alpha-Al2O3 in R-3c, C on Al's site next to Ca on Al's site, charge +1, spin 1/2, about C1 symmetry, nucleus: O with 3 Al at 1.78 to 1.94 Å, 2.2 Å from the atom with the most spin
functional: HSE06
remark: a lower, rearranged state exists
¹⁷O A-tensor eigenvalue of smallest magnitude: -25.2 MHz
¹⁷O HFC principal value Aii (second largest in magnitude): -25.4 MHz
largest-magnitude principal value of the ¹⁷O hyperfine tensor: -148 MHz
core spin-polarisation contribution to A_iso(¹⁷O): 33.6 MHz

monoclinic HfO2, (Cu_i–In_Hf) defect complex, charge -1, spin 1/2, about C1 symmetry, nucleus: O with 4 Hf at 2.09 to 2.30 Å and 1 Cu at 2.27 Å, 2.27 Å from the atom with the most spin
functional: HSE06
remark: this charge is never the stable one
¹⁷O A-tensor eigenvalue of smallest magnitude: -38.0 MHz
¹⁷O HFC principal value Aii (second largest in magnitude): -38.2 MHz
largest-magnitude principal value of the ¹⁷O hyperfine tensor: -67.3 MHz
core spin-polarisation contribution to A_iso(¹⁷O): 7.20 MHz